CaCo12O19 in P63/mmc by r²SCAN+U → number of electrons in occupied 3d states per Co atom 7.1, occupied Co 3d band center relative to the valence band maximum -2.65 eV, number of electrons in occupied 2p states per O atom 5.0, occupied O 2p band center relative to the valence band maximum -3.73 eV
Sr2IrPd3Sn4 in P-4m2 by r²SCAN → number of electrons in occupied 5d states per Ir atom 8.3, centre of gravity of the occupied Ir 5d states with respect to the Fermi energy -2.46 eV, number of electrons in occupied 4d states per Pd atom 9.4, centre of gravity of the occupied Pd 4d states with respect to the Fermi energy -3.33 eV, number of electrons in occupied 5s states per Sn atom 1.5, centre of gravity of the occupied Sn 5s states with respect to the Fermi energy -7.62 eV
GaCrIrO6 in P42nm by r²SCAN+U → number of electrons in occupied 5d states per Ir atom 6.3, occupied Ir 5d band center relative to the valence band maximum -4.23 eV, number of electrons in occupied 2p states per O atom 4.8, occupied O 2p band center relative to the valence band maximum -3.84 eV
Ba5Si2Bi in I4/mcm by r²SCAN → number of electrons in occupied 5p states per Ba atom 6.0, centre of gravity of the occupied Ba 5p states with respect to the Fermi energy -14.40 eV, number of electrons in occupied 3p states per Si atom 4.0, centre of gravity of the occupied Si 3p states with respect to the Fermi energy -1.54 eV, number of electrons in occupied 6s states per Bi atom 1.8, centre of gravity of the occupied Bi 6s states with respect to the Fermi energy -10.54 eV